Calculated properties

- zinc telluride, Mg incorporated on the Zn sublattice (Mg_Zn), charge-neutral: r²SCAN off-centre shift of magnesium relative to the lattice site 0.00 Å